Computed values

Crystal; Symmetry; Case; Theory; Remark; Result
reaction Si2Cl6* → 2 SiCl3* on Si-terminated C54-TiSi2(111); -; -; optB88-vdW//rev-vdW-DF2; "the same calculation in rev-vdW-DF2 missed its lab check; only an estimate, as no saddle converged"; "forward activation barrier from the adsorbed reactant 0.86 eV; transition-state energy relative to the gas-phase reactant 0.21 eV"
amorphous InGaZnO₄ cooled from the melt at 270 K/ps; -; "In atom (bonded to 5 O; 3.36 Å from the defect) at an O vacancy (charge +2; the missing O was bonded to 3 In and 1 Ga; nearest metals In at 2.2 Å, In at 2.3 Å, Ga at 2.3 Å, In at 2.7 Å and In at 3.4 Å)"; r2SCAN meta-GGA; "such values missed their lab check, which had only other elements; a learned potential made the glass; the structure isn't a minimum in HSE06; the sign means little, as η is near 1"; "quadrupole coupling constant C_Q of ¹¹⁵In -251 MHz; electric field gradient asymmetry parameter 0.98"
monoclinic AlCu; #12; tungsten incorporated on the aluminum sublattice, Al 4i site having Cu as its 1NN at 2.43 Å, cell setting with β = 125°; LAK + defect scattering theory; not checked against measurements; isotropic average of the dilute-limit defect resistivity per at.% 39.9 μΩ cm per at.%
bare TiN(100); -; "reaction InMe3 → C3H8In* + H* (by C-H scission, on the surface's metal atoms; InMe3 = trimethylindium), 1.16 nm² cell"; RPBE//r²SCAN+rVV10; r2SCAN+rVV10 missed its lab check on barriers; "activation barrier from the adsorbed state 1.96 eV; apparent barrier (transition state vs. separated reactants) 2.13 eV"
bixbyite In2O3; Ia-3; interstitial N; DD-RSH-CAM; -; "shortest N–O bond length, q = +3 1.23 angstrom; shortest N–O bond length, q = +2 1.32 angstrom; shortest N–O bond length, q = +1 1.23 angstrom; shortest N–O bond length, q = 0 1.33 angstrom"
gaseous ZrCl2I; -; name: dichloroiodozirconium; r²SCAN-D4//ωB97X-D3(BJ); not checked against measurements; adiabatic ionization energy 7.61 eV
beta-Si₃N₄; -; hafnium incorporated on the silicon sublattice, uncharged defects at 1E20/cm3, mean over crystal directions; PBEsol (partly with r²SCAN force constants) + T-matrix and Boltzmann transport; "the same calculation in r2SCAN missed its lab check; this method makes the pure crystal's conductivity far too high"; 300 K thermal resistivity rise due to defects 15 m K/kW
Rh(Me-amd)(CO)₂/O₃/H₂ thermal ALD process for Rh on Rh(111); -; doses: 10 Pa for 2 s then 100 Pa for 10 s then 100 Pa for 10 s, with 5 s purges, Me-amd: N,N'-dimethylacetamidinate; a mean-field microkinetic model on rev-vdW-DF2 (worse than guessing on published processes); "this model missed its lab check; depends on steps whose barriers are unknown; the model has no sink for the precursor's carbon, so any that stays limits growth; self-limited growth, with solid C favoured"; net number of Rh atoms deposited per unit area per cycle at 200 °C 3.4 atoms/nm²
bare TiN(100) substrate compared with an amorphous Si₃N₄ substrate exposing 4.3 NH₂ and 4.3 NH sites per nm²; -; "initial uptake of tricarbonyl(2,3-dimethylbutadiene)ruthenium after the inhibitor butanethiol (100 Pa; a full layer wherever it stays), precursor partial pressure 10 Pa"; transition-state theory on r²SCAN+rVV10 (no better than guessing on published processes); "this method missed its lab check on sticking probabilities; first steps on ideal surfaces, not a film's selectivity; one patch of a glass that a learned potential made; the slab has a lower form; this approach missed its lab check on selectivity; uptake on TiN(100) may be too low"; "log₁₀ of the uptake-rate ratio of TiN(100) to Si₃N₄ at 150 °C -46.4; log₁₀ of the uptake-rate ratio of TiN(100) to Si₃N₄ at 250 °C -38.1; log₁₀ of the uptake-rate ratio of TiN(100) to Si₃N₄ at 350 °C -32.5"
bare W(110) surface; -; "reaction Si2Cl6 → Si(SiCl3)Cl2* + Cl* at a full inhibitor layer of (dimethylamino)trimethylsilane (bound by SiMe3(NMe2) → SiC5H14N* + ½ H2; 2.0 per nm²), 1.48 nm² periodic slab, gas held at 10 Pa"; transition-state theory on rev-vdW-DF2//r²SCAN+rVV10; "not checked against measurements; from a constrained structure, not a true saddle; other bonds change too; the inhibitors move aside, over an unknown barrier; the top may be a constrained point on the way into the layer; with estimated vibrations"; "log₁₀ of the net reaction rate per surface site (s⁻¹) at 250 °C, side reactions ignored -7.7; log₁₀ of the net reaction rate per surface site (s⁻¹) at 400 °C, side reactions ignored -6.2; log₁₀ of the net reaction rate per surface site (s⁻¹) at 550 °C, side reactions ignored -5.2"
the gas-phase reaction LaCl2(OiPr) → LaCl2 + OiPr; -; -; a collision-limit estimate on ωB97M-V//PBE0-D3(BJ); not checked against measurements; "upper limit of log10 k∞ (k∞ in s⁻¹) at 200 °C -37.0; upper limit of log10 k∞ (k∞ in s⁻¹) at 300 °C -27.3; upper limit of log10 k∞ (k∞ in s⁻¹) at 400 °C -20.5"
oxygen vacancy in amorphous In–Ga–Zn–O (In:Ga:Zn = 1:3:2); -; number of atoms: 168, sample index: 8, Fermi level: CBM, reference: ½O₂; HISS; "a learned potential made the glass; not checked against measurements"; "min. E_f over sites (charge state +2) 3.67 eV; min. E_f over sites (charge state 0) 3.27 eV"